DFT results

AuCrSc2C (P4/mmm) was studied in r2SCAN meta-GGA, where its plasma frequency equals 3.65 eV, its vF,rms equals 4.66 ×10⁵ m/s, its interconnect figure of merit ρλ equals 19.0 ×10⁻¹⁶ Ω m², its smallest intraband plasma frequency equals 3.18 eV, its ωp,max equals 4.46 eV and its ρλ along the most favorable axis equals 12.2 ×10⁻¹⁶ Ω m². Within r2SCAN meta-GGA, Y4IrZn3 (P4/mmm) is found to have a plasma frequency of 4.27 eV, a vF,rms of 4.84 ×10⁵ m/s, an interconnect figure of merit ρλ of 13.9 ×10⁻¹⁶ Ω m², a smallest intraband plasma frequency of 3.30 eV, an ωp,max of 4.68 eV and a ρλ along the most favorable axis of 12.1 ×10⁻¹⁶ Ω m². Within r2SCAN meta-GGA, Zn2PtIr (P4/mmm) is found to have a plasma frequency of 5.93 eV, a vF,rms of 8.09 ×10⁵ m/s, an interconnect figure of merit ρλ of 12.9 ×10⁻¹⁶ Ω m², a smallest intraband plasma frequency of 5.52 eV, an ωp,max of 6.12 eV and a ρλ along the most favorable axis of 12.3 ×10⁻¹⁶ Ω m². BiAu6Pd5 (Immm) was studied in r2SCAN meta-GGA, where its plasma frequency equals 3.81 eV, its vF,rms equals 5.50 ×10⁵ m/s, its interconnect figure of merit ρλ equals 19.9 ×10⁻¹⁶ Ω m², its smallest intraband plasma frequency equals 3.74 eV, its ωp,max equals 3.91 eV and its ρλ along the most favorable axis equals 19.0 ×10⁻¹⁶ Ω m². Within r2SCAN meta-GGA, Cu2GaS3 (Imm2) is found to have a plasma frequency of 2.93 eV, a vF,rms of 3.40 ×10⁵ m/s, an interconnect figure of merit ρλ of 20.8 ×10⁻¹⁶ Ω m², a smallest intraband plasma frequency of 2.52 eV, an ωp,max of 3.30 eV and a ρλ along the most favorable axis of 17.0 ×10⁻¹⁶ Ω m². Ag3PtCa4 (Pm) was studied in r2SCAN meta-GGA, where its plasma frequency equals 4.01 eV, its vF,rms equals 5.90 ×10⁵ m/s, its interconnect figure of merit ρλ equals 19.4 ×10⁻¹⁶ Ω m², its smallest intraband plasma frequency equals 3.57 eV, its ωp,max equals 4.46 eV and its ρλ along the most favorable axis equals 16.1 ×10⁻¹⁶ Ω m². Within r2SCAN meta-GGA, ZnFe14Mn (Cmmm) is found to have a plasma frequency of 5.05 eV, a vF,rms of 4.09 ×10⁵ m/s, an interconnect figure of merit ρλ of 11.2 ×10⁻¹⁶ Ω m², a smallest intraband plasma frequency of 4.91 eV, an ωp,max of 5.24 eV and a ρλ along the most favorable axis of 9.07 ×10⁻¹⁶ Ω m². UMnSe4 (P2/m) was studied in r2SCAN+rVV10, where its plasma frequency equals 1.62 eV, its vF,rms equals 3.04 ×10⁵ m/s, its interconnect figure of merit ρλ equals 61.1 ×10⁻¹⁶ Ω m², its smallest intraband plasma frequency equals 0.85 eV, its ωp,max equals 1.89 eV and its ρλ along the most favorable axis equals 45.6 ×10⁻¹⁶ Ω m². Within r2SCAN meta-GGA, Sc2RhPt3Si4 (P-4m2) is found to have a plasma frequency of 4.36 eV, a vF,rms of 5.50 ×10⁵ m/s, an interconnect figure of merit ρλ of 14.7 ×10⁻¹⁶ Ω m², a smallest intraband plasma frequency of 4.28 eV, an ωp,max of 4.50 eV and a ρλ along the most favorable axis of 14.6 ×10⁻¹⁶ Ω m². Within r2SCAN meta-GGA, In3Cu2Sr3 (C2/m) is found to have a plasma frequency of 3.94 eV, a vF,rms of 5.82 ×10⁵ m/s, an interconnect figure of merit ρλ of 19.5 ×10⁻¹⁶ Ω m², a smallest intraband plasma frequency of 2.57 eV, an ωp,max of 4.89 eV and a ρλ along the most favorable axis of 13.1 ×10⁻¹⁶ Ω m². Within r2SCAN meta-GGA, Ag4Au3Sn2 (C2/m) is found to have a plasma frequency of 6.20 eV, a vF,rms of 10.1 ×10⁵ m/s, an interconnect figure of merit ρλ of 13.6 ×10⁻¹⁶ Ω m², a smallest intraband plasma frequency of 5.59 eV, an ωp,max of 6.51 eV and a ρλ along the most favorable axis of 12.4 ×10⁻¹⁶ Ω m². Within r2SCAN meta-GGA, Zn2Ir2CoMnTa2 (P-4m2) is found to have a plasma frequency of 2.79 eV, a vF,rms of 3.87 ×10⁵ m/s, an interconnect figure of merit ρλ of 25.9 ×10⁻¹⁶ Ω m², a smallest intraband plasma frequency of 2.77 eV, an ωp,max of 2.84 eV and a ρλ along the most favorable axis of 25.9 ×10⁻¹⁶ Ω m².